Within r2SCAN, rhombohedral Cd2NH in R-3m, No. 166 is found to have a density of states within about 0.2 eV of the Fermi level of 0.177 states/eV per atom and a mean Fermi velocity of 2.838 10⁵ m/s.
Within r²SCAN0, LaTeF in P63/mmc is found to have a computed band gap of 2.59 eV.
trigonal Nb2LuK3O8 in P-3m1, No. 164 was studied in HSE06, where its computed band gap equals 6.01 eV.
Within r2SCAN, tetragonal Sr2Ba2P2O in I4/mmm, No. 139 is found to have an energy of formation of -1.81 eV/atom.